First-principles data

## Rb2Na2Mg3ZnAs4 (#42)
HSE06 results
mean separation ⟨d⟩ between zinc and its 4 closest neighbors: 2.655 Å